{"compound": "(101) surface of α-cristobalite SiO₂ with 4.9 Q³ silanols/nm²", "system": "band of the antisymmetric Si-O stretch of O bonded to two Si (one mode per cell) at the reacting site before the step O-SiMe3* + SiH2Cl2 → O-SiH2Cl* + SiMe3Cl (earlier: SiMe3(NMe2) binds at O-H and loses NMe2 as HNMe2), simulation cell of 1.6 nm²", "method": "PBEsol", "remark": "not checked against measurements", "infrared intensity (per cell, field normal to the surface) [km/mol]": 300}